Calculated properties

Calculations on polar o-Hf0.5Zr0.5O2 with 12.5% of the cations replaced by Gd and 3.12% of the O sites left vacant as compensation (epitaxially strained to the (001) plane of the polar phase at -2% biaxial strain, in its own lowest-energy orientation, single Hf14Zr14Gd4O62 SQS) with r²SCAN+rVV10 yield an effective coordination number of Gd of 6.8, a mean bond length around Gd of 2.316 Å, an effective coordination number of Hf of 6.5, a mean bond length around Hf of 2.117 Å, an effective coordination number of Zr of 6.5 and a mean bond length around Zr of 2.137 Å.
Calculations on rutile TiO2 with 1 Ti replaced by Gd and 1 O by F in a supercell of 16 formula units (minimum-energy configuration among those examined, no residual stress, sp. gr. Cm) with r²SCAN+rVV10 (remark: not checked against measurements; the rutile cell can't hold a distortion that may lower it) yield an effective coordination number of Gd of 5.9, a max. Gd displacement from ideal site of 0.35 Å, a max. O displacement from ideal site of 0.41 Å and a max. F displacement from ideal site of 0.13 Å.